Formula  Symmetry  System  Method  Result
Cs3SO4F  P-43m, #215  -  MN12-SX  electron effective mass 0.54 m0
In2AgAu3Sn3  P3m1  -  SevenNet-0 (machine-learned potential)  cell volume per atom 24.7 Å³/atom
HfScAl  P6_3/mmc, #194  -  MACE-MPA-0 (machine-learned potential)  elastic constant C44 64.26 GPa; ν_VRH 0.239; longitudinal wave velocity of the polycrystalline aggregate 4.788 km s⁻¹; transverse sound velocity v_t of the polycrystalline aggregate 2.804 km s⁻¹; Debye temperature Θ_D from the average sound velocity 338.9 K
ordered Ba0.5Sr0.5AgP  P-3m1, #164  -  r²SCAN  cell volume per atom 24.7 Å³/atom
Ga4AlBAs6  P3m1  -2% biaxial strain in the (11-20) plane  r²SCAN  cell volume per atom 20.7 Å³/atom
Co2TiSi2  I4/mmm, #139  on the lattice of Co2HfSi2  GGA-PBEsol  electronic density of states near the Fermi level (within about 0.2 eV) 0.609 states/eV per atom
MnFe5Pd2  Pmmm  -  r²SCAN  electronic density of states near the Fermi level (within about 0.2 eV) 0.615 states/eV per atom; spin polarisation in the vicinity of the Fermi level -55.48 %; maximum site-projected spin moment 3.849 Bohr magnetons
Ti2TaSn  P4_2/mmc, #131  -1% biaxial strain in the (001) plane  r2SCAN+SOC  cell volume per atom 17.9 Å³/atom
WMo2Si2C5  P3m1, #156  -  SevenNet-l3i5 (machine-learned potential)  cell volume per atom 11.7 Å³/atom
TaWRhNi5  Amm2, #38  -  r²SCAN  ρ 12.89 g/cm^3; average nearest-neighbor distance 2.525 angstrom; lattice constant a 4.278 angstrom; lattice parameter b 5.144 angstrom; c-axis lattice parameter 8.908 angstrom; mean distance between the rhodium site and the 12 closest atoms 2.598 angstrom
B8 beryllium selenide  -  at 6 GPa  GGA-PBEsol  cell volume per atom 13.7 Å³/atom
IrCu11  P-62m  -  SevenNet-l3i5 (machine-learned potential)  elastic constant C44 39.53 GPa; ν_VRH 0.381; longitudinal wave velocity of the polycrystalline aggregate 4.701 km s⁻¹; transverse sound velocity v_t of the polycrystalline aggregate 2.062 km s⁻¹; Debye temperature Θ_D from the average sound velocity 301.2 K